Computed values

DFT-PBE gives a 2D sheet of AlInGa₁₀Te₁₀Se₂ (remark: doubtful) an ionization potential of 5.25 eV.
r2SCAN+D3(BJ) predicts that an In_W center in WMoSe₃Te [No. 156] (1 in 4) has a lattice constant a of 3.394 Å, a lattice parameter c of 13.32 Å, an avg. dopant–NN distance (6 neighbors) of 2.796 Å and a ΔV/V (per-atom volumes) of 2.377 %.
DFT-PBE gives a Re_Ta center (7-fold site) in Ta₃NbO₁₀ [No. 25] (1 in 6) (remark: doubtful: the moment doesn't fit the electron count, so bands are partly filled on this k-mesh) a computed width of the largest electronic gap close to E_F of 1.134 eV and a computed E_LUMO − E_HOMO of 0.000 eV.
DFT (LDA) predicts that a 2D sheet of HfSSe [No. 156] (1 layer) (remark: doubtful) has an ionization potential of 5.78 eV.
DFT (r2SCAN) predicts that Ga substituting for Hf in Mg2GeHfO6 [R3] (1 in 4) has a net spin magnetic moment per cell of 1 μ_B and a largest local magnetic moment (spin contribution) of 0.102 μ_B.
DFT (r2SCAN) gives Sn₇PbS₂Se₂Te₄ [No. 1] a mixing energy relative to Pb₄SSeTe₂ and Sn₄SSeTe₂ in the C2/m structure of -5.109 meV per atom.
WC predicts that a neutral Zr vacancy in Zr3SiO8 [P-43m] (48-atom cell) has a net spin magnetic moment per cell of 4 μ_B and a largest local magnetic moment (spin contribution) of 0.530 μ_B.
DFT (LDA) predicts that Sc₂AlInN₄ [No. 25] has a crystal density of 5.630 g/cm³, a ⟨d_NN⟩ of 2.149 Å, a lattice constant a of 3.110 Å, a unit-cell parameter b of 4.428 Å, a lattice parameter c of 6.162 Å and an avg. distance from In to its 6 NNs of 2.228 Å.
DFT-PBEsol predicts that Mg₂BiSb₃O₁₂ [No. 35] has a m_e* of 0.24 m0.
MACE-MPA-0 (machine-learned potential) predicts that KNa2AuO [P4/mmm] has a polycrystalline shear modulus in the Voigt-Reuss-Hill approximation of 18.13 GPa, a Young's modulus (Voigt–Reuss–Hill average) of 45.72 GPa and a highest zone-center phonon frequency of the computed cell of 302.4 cm-1.
DFT-PBE gives the Ga₃AlAs₄ (010) surface [No. 8] (10.2 Å film) a surface energy σ of 0.61 J m-2.
PET-OMAD-S (machine-learned potential) gives a V_Cl⁰ center (next to 3 Y) in a sheet of YZrCl₂ (36-atom cell, from the pure elements) a formation enthalpy of 3.40 eV.
DFT-PBE predicts that rock-salt PbSe [Fm-3m] has a lattice constant a of 6.217 Å. In the lab, it shows a = 6.124 Å (cubic, 299 K).
DFT-PBE predicts that a V_Ta⁰ center in Ta₂O₂F₃ [No. 15] (28-atom cell, from the pure elements) has a formation enthalpy of -0.08 eV.
DFT-PBE predicts that the β-silicon nitride (0001) surface (7.3 Å film) (remark: doubtful: it includes the strain energy of another functional's geometry) has a surface energy σ of 2.72 J m-2. In experiments on Si3N4 (phase not stated), the mean surface energy is 1.8 J/m² (powder, clean, not oxidised).
PBE+D3(BJ) gives SrCaSi₄ [No. 13] (remark: doubtful: it includes the strain energy of another functional's geometry) a formation energy of -0.42 eV per atom.